DFT results

We ran a collision-limit estimate on ωB97M-V//PBE0-D3(BJ) with Lindemann falloff on the gas-phase reaction Nb(N(CH3)2)5 → Nb(N(CH3)2)4 + N(CH3)2 (remark: not checked against measurements) and found that its log k upper limit (base 10, k in s⁻¹) at 300 °C and 100 Pa N2 is 1.8.
We ran LAK on r²SCAN geometries on an O atom (neighbours Zn at 1.94 Å (which has 4 O), Ga at 1.96 Å (5 O), Ga at 2.06 Å (4 O), Zn at 2.16 Å (4 O); 3.0 Å from the defect) at an O vacancy holding two H (charge +1; as one H on metal and a hydroxyl; the missing O was bonded to 3 Ga; nearest metals Ga at 1.8 Å, Ga at 1.9 Å, Ga at 2.3 Å, Zn at 2.8 Å and Ga at 3.0 Å) in amorphous oxide of Ga and Zn in the atomic ratio 5:1 (remark: a learned potential made the glass; this form is never the stable one in HSE06) and found that its s-orbital spin population in the atom's PAW sphere is 0.009 electrons and its atomic p spin population (PAW sphere) is 0.068 electrons.
We ran r²SCAN ΔSCF on r²SCAN+rVV10 geometries on an N atom (in NH2; bonded to 2 H, and to O of the surface; accepting an H bond from O) of reacted NH (turned into NH2 (with H from the slab, on O)) on non-crystalline SiO2 carrying 4.1 OH per nm² of surface (coverage 0.69 per nm²) (remark: not checked against measurements; one small patch, and a learned potential made the glass; the surface is metastable, as it has a lower form; other products may be lower) and found that its N 1s CLS relative to N coordinated to 3 H in an isolated NH3 molecule is 1.53 eV, its initial-state contribution to the N 1s core-level shift relative to N bonded to 3 H in gas-phase NH3 is 3.05 eV and its core-hole screening part of the N 1s CLS relative to N coordinated to 3 H in an isolated NH3 molecule is -1.52 eV.
We ran LDA on r²SCAN+rVV10 geometries on a freestanding (011)-oriented ZrO2 thin film 4 cation layers thick, cut from the ferroelectric orthorhombic Pca2_1 phase (polar axis c, 1×2 cell, with 1 × (O²⁻ added on the positive face and O²⁻ taken off on the negative face) per 76 Å² cell, faces named by its polarization as cut) (remark: not checked against measurements) and found that its energy of the parent bulk crystal relative to the bulk monoclinic (P21/c) phase is 40.1 meV per cation.
When C(ads) on CoSi(100) with mixed Co–Si termination and 15.4 Si(ads) per nm² already present (1.17 nm² cell) is calculated with RPBE//rev-vdW-DF2 (remark: the same calculation in rev-vdW-DF2 missed its lab check on clean surfaces; the surface itself rearranges), the formation energy with CH4(g) and H2(g) as reference states is 1.89 eV and the adsorption energy relative to that on the clean surface (positive = destabilized) is -1.19 eV.
We ran r²SCAN+rVV10 on a 5-layer stack of WS2 in AbA BcB CbC BcB CaC stacking (sites lettered from the bottom, anions in capitals) and found that its separation of the closest atomic planes of layers 1 and 2 (numbered bottom to top) is 3.126 Å, its separation of the closest atomic planes of layers 2 and 3 (numbered bottom to top) is 3.125 Å, its separation of the closest atomic planes of layers 3 and 4 (numbered bottom to top) is 3.126 Å and its separation of the closest atomic planes of layers 4 and 5 (numbered bottom to top) is 3.126 Å.
We ran r²SCAN with a full core hole on an O atom (neighbours Zn at 2.01 Å (which has 4 O), In at 2.07 Å (4 O), In at 2.20 Å (6 O); 2.69 Å from the defect) at an O vacancy (charge +2; the missing O was bonded to 2 In and 2 Zn; nearest metals Zn at 2.1 Å, In at 2.3 Å, In at 2.5 Å, Zn at 3.0 Å and Zn at 3.1 Å) in amorphous In-Zn oxide (In:Zn = 1:1) (remark: such values missed their lab check; a learned potential made the glass) and found that its defect-induced shift of the same atom's O K-edge onset is -0.29 eV and its O K-edge XAS spectral centroid relative to that of the same atom in the absence of the defect is -0.57 eV.
When the band of the rock of CH3 bonded to C (mixed with the C-C stretch of CH3 bonded to C; the 3rd highest in wavenumber of 4 such; 5 modes per cell) at the reacting site after the step Hf(NEtMe)4 → Hf(NEtMe)3* + NEtMe* on pristine (0001) face of beta-Si3N4 (1.5 nm² cell) is calculated with r²SCAN+rVV10 (remark: not checked against measurements; the product may have lower forms), the infrared intensity per cell for polarization perpendicular to the surface is 18 km/mol.
When a Ga atom (bonded to 4 O; 3.18 Å from the defect) at an O vacancy holding two H (charge +2; as one H on metal and a hydroxyl; the missing O was bonded to 2 In, 1 Ga and 1 Zn; nearest metals Zn at 2.0 Å, Ga at 2.1 Å, In at 2.5 Å, In at 2.9 Å and Ga at 3.2 Å) in In-Ga-Zn oxide (amorphous, 1:2:1 metal atomic ratio) is calculated with LAK on r²SCAN geometries (remark: such values missed their lab check; a learned potential made the glass), the ⁷¹Ga quadrupole coupling C_Q (eQV_zz/h) is 14.7 MHz.
When the gas-phase reaction SeCl(OSiMe3) → SeCl + OSiMe3 is calculated with CCSD(T)//PBE0-D3(BJ) (remark: not checked against measurements), the bond strength as the dissociation enthalpy at T = 298 K is 281.7 kJ mol⁻¹.
When the dissociation of adsorbed SiH3Br into adsorbed SiH3 and Br on Mo(111) is calculated with rev-vdW-DF2 (remark: not checked against measurements), the ΔrE for separately adsorbed species is -2.17 eV.
We ran scalar-relativistic r²SCAN on an isolated Nb⁰–Au⁰ atom pair (lowest electronic state found, spin-unrestricted) and found that its net number of unpaired electrons at 0.35 Å is 2, its net number of unpaired electrons at 0.4 Å is 2, its net number of unpaired electrons at 0.45 Å is 2, its net number of unpaired electrons at 0.5 Å is 4, its net number of unpaired electrons at 0.6 Å is 4 and its net number of unpaired electrons at 0.7 Å is 4.